Simulation summary

Q: What does r2SCAN+SOC give for neutral antisite Al on the Y sublattice in Al8NiY2 (space group P4/mmm, No. 123) (calculated in a cell of 33 atoms)?
A: The electronic density of states near the Fermi level (within about 0.4 eV) is 0.317 states/eV per atom.

Q: What does HSE give for a substitutional Ag impurity at the Pd site in Sn2AuPd3Sb6 (space group R-3, No. 148) (on 1 of 6 sublattice sites)?
A: The electronic density of states near the Fermi level (within about 0.4 eV) is 0.361 states/eV per atom.

Task: estimate the HSE result for Sn2CoFeCu (space group Pmma, No. 51).
Answer: electronic density of states near the Fermi level (within about 0.4 eV) 0.335 states/eV per atom, spin polarization P close to the Fermi level -18.29 % and max. atomic spin moment m_s 3.123 μB

Q: What does r2SCAN+SOC give for Ta3W5 (space group Im-3m)?
A: The electronic density of states near the Fermi level (within about 0.4 eV) is 0.538 states/eV per atom.

Q: What does GGA-PBEsol give for Hf2S (space group P63/mmc, No. 194)?
A: The electronic density of states near the Fermi level (within about 0.4 eV) is 0.463 states/eV per atom.

Q: What does optB88-vdW give for Ba2AgZn4Ge3 (space group P-4m2)?
A: The electronic density of states near the Fermi level (within about 0.4 eV) is 0.346 states/eV per atom.

Task: estimate the GGA-PBEsol result for a substitutional Sn impurity at the Cu site in Cu3Ir4O12 (space group Im-3, No. 204) (on 1 of 6 sublattice sites).
Answer: electronic density of states near the Fermi level (within about 0.4 eV) 0.657 states/eV per atom

Q: What does DFT-LDA give for Pd2ZnIn (space group P4/mmm)?
A: The electronic density of states near the Fermi level (within about 0.4 eV) is 0.385 states/eV per atom.